Q: What does r2SCAN+rVV10 give for the antipolar Pbca phase of HfO₂ with Nd substituted on 6.25% of the cation sites and 1.56% of the O sites vacant for charge compensation (epitaxial constraint: polar phase (001), biaxial strain 0%, orientation of lowest energy for this phase, 1 SQS, Hf₃₀Nd₂O₆₃)?
A: The mean Bader charge on Nd atoms is 2.21 e, the mean Bader charge on Hf atoms is 2.73 e and the mean Bader charge on O atoms is -1.37 e.